DFT results

r2SCAN+rVV10 predicts that GaN, layered hexagonal, buckling suppressed by constraint, cation-site dopants Be (25%) and Ge (25%) (stress-free, one quasi-random Ga24Be12Ge12N48 cell) has an ECN of Ga of 3.4, an average bond length of Ga of 1.907 Å, an ECN of Be of 2.9, an average bond length of Be of 1.713 Å, an ECN of Ge of 3.6 and an average bond length of Ge of 1.863 Å.
r2SCAN molecular dynamics predicts that the N PKA in boron nitride (F-43m) (bonded to 4 B, 184-atom cell at 0 K, kicked along [0.32 -0.48 1], 26° from pointing at a bonded neighbour, on a line that passes 0.6 Å from the N atom 4.4 Å ahead) (remark: not checked against measurements) has a displacement threshold T_d for residual damage of any type of 53.8 eV and a threshold displacement energy for Frenkel pair formation (not necessarily involving the struck atom) of 53.8 eV.